* CaLaAl (space group P6₃/mmc): r2SCAN, from the Fermi surface mean free-carrier plasma frequency ωpl 0.93 eV
* Cu₂HfGa (space group Fm-3m): r2SCAN, from the Fermi surface mean free-carrier plasma frequency ωpl 5.98 eV
* Y₂Cu₃ (space group Cmcm): r2SCAN, from the Fermi surface mean free-carrier plasma frequency ωpl 3.83 eV
* C15 LaNi₂: r2SCAN, from the Fermi surface mean free-carrier plasma frequency ωpl 3.67 eV
* L21 Co₂FeAl: r2SCAN, from the Fermi surface mean free-carrier plasma frequency ωpl 5.71 eV
* D022 niobium trialuminide (space group I4/mmm): r2SCAN, from the Fermi surface mean free-carrier plasma frequency ωpl 1.62 eV
* Fe₃Ir₁₃ (space group Amm2): r2SCAN, from the Fermi surface mean free-carrier plasma frequency ωpl 3.24 eV
* SrCdAl₃ (space group I4mm): r2SCAN, from the Fermi surface mean free-carrier plasma frequency ωpl 4.37 eV
* Fe₃Ni₁₃ (space group P-6m2): r2SCAN, from the Fermi surface mean free-carrier plasma frequency ωpl 5.70 eV
* Ni₃Rh₂ (space group Immm): r2SCAN, from the Fermi surface mean free-carrier plasma frequency ωpl 6.03 eV
* Hf3Cu4Ge2 (space group P-62m): r2SCAN, from the Fermi surface mean free-carrier plasma frequency ωpl 2.44 eV
* MoPt₃Si₄ (space group Pnma): r2SCAN, from the Fermi surface mean free-carrier plasma frequency ωpl 3.10 eV
* ScPtIn (space group P-62m): r2SCAN+rVV10, from the Fermi surface mean free-carrier plasma frequency ωpl 3.72 eV
* MnRh6Zn5 (space group Cmmm): r2SCAN, from the Fermi surface mean free-carrier plasma frequency ωpl 3.60 eV
* GdIrIn (space group P-62m): r2SCAN, from the Fermi surface mean free-carrier plasma frequency ωpl 2.48 eV
* Cu₈Sn (space group I4/mmm): r2SCAN, from the Fermi surface mean free-carrier plasma frequency ωpl 7.46 eV